Simulation summary

With PBEsol, we obtain for Sc4Nb4Sn3Ge [No. 107] (remark: without LO-TO splitting) a highest zone-center phonon of 253 cm-1.

Calculations on PdAl2 [No. 139] with optPBE-vdW (remark: without LO-TO splitting) yield a highest zone-center phonon of 383 cm-1.